DFT results

Q: What does PBEsol+D3 give for Pb$_{5}$SnC$_{2}$Ge$_{4}$ [C2, No. 5] (remark: doubtful: it includes the strain energy of another functional's geometry)?
A: The alloy formation enthalpy from the I-4m2 parent compounds Sn$_{3}$CGe$_{2}$ and Pb$_{3}$CGe$_{2}$ is -1.683 meV/atom.